{"formula": "Cs5AuO2Te", "sg": "P4/mmm", "case": "-1.5% uniaxial strain along [001]", "xc": "HSE06", "mean transverse strain [%]": 0.489}